La₅RuSn₂ (space group Pbam), (010)-oriented surface, 12.5 Å film; HSE06; DOS within ~0.2 eV of EF 0.808 states/eV per atom
SrRuAgP (space group P4/nmm); HSE06; DOS within ~0.2 eV of EF 0.335 states/eV per atom
Pt₃AuSb₈ (space group R3̄), (0001)-oriented surface, 7.5 Å film; PBEsol; DOS within ~0.2 eV of EF 0.657 states/eV per atom
RhAg₃Zn₄ (space group P4/mmm); r2SCAN; DOS within ~0.2 eV of EF 0.245 states/eV per atom
Pt2PdNi4 (space group R3m), (11-20) surface, 4.0 Å film; PBEsol; DOS within ~0.2 eV of EF 1.766 states/eV per atom; spin polarization ratio near the Fermi energy -68.13 %; largest local magnetic moment (spin contribution) 0.967 μ_B
Ti₂Pt₃Cu₃ (space group R32), (101̄0)-oriented surface, 4.0 Å film; HSE06; DOS within ~0.2 eV of EF 0.546 states/eV per atom
Au₅Ag (space group Cmmm), (100)-oriented surface, 12.4 Å film; r2SCAN+D3(BJ); DOS within ~0.2 eV of EF 0.256 states/eV per atom
CaIr₂B₂, film, in (010) orientation,, about 9 Å thick, with Mg for the outermost Ca; EV93; DOS within ~0.2 eV of EF 0.360 states/eV per atom